Simulation summary

- Ga6SeS5, sheet: MACE-MPA-0 (machine-learned potential) (remark: doubtful: the cell and its end members may not have kept one structure) alloy formation energy referenced to the corresponding GaSe and GaS sheets 4.010 meV/atom